DFT results

An In atom (bonded to 5 O; 3.99 Å from the defect) (the higher in coupling of 2 such) at an O vacancy (charge +2; the missing O was bonded to 2 In, 1 Ga and 1 Zn; nearest metals Ga at 2.1 Å, In at 2.3 Å, Zn at 2.5 Å, In at 2.7 Å and Ga at 3.6 Å) in amorphous multicomponent oxide with In, Ga and Zn cations in a mole ratio of 1:3:2 was studied in r2SCAN (remark: such values missed their lab check, which had only other elements; a learned potential made the glass; includes a lasting rearrangement of the glass), where its ¹¹⁵In NMR quadrupolar coupling parameter C_Q equals 351 MHz and its quadrupolar asymmetry equals 0.57.

Within r2SCAN, a Ga atom (bonded to 4 O; 2.53 Å from the defect) at an O vacancy holding one H (charge -1; as H on metal; the missing O was bonded to 2 Ga and 1 Zn; nearest metals Ga at 1.4 Å, Ga at 1.4 Å, Zn at 1.9 Å, Ga at 3.8 Å and In at 3.8 Å) in InGaZnO4 (amorphous, low density, 5.24 g/cm³) (remark: such values missed their lab check; a learned potential made the glass; metals trap two of the electrons, and in HSE06 such forms are almost never as stable as charge +1) is found to have a ⁷¹Ga NMR quadrupolar coupling parameter C_Q of -15.5 MHz and a quadrupolar asymmetry of 0.75.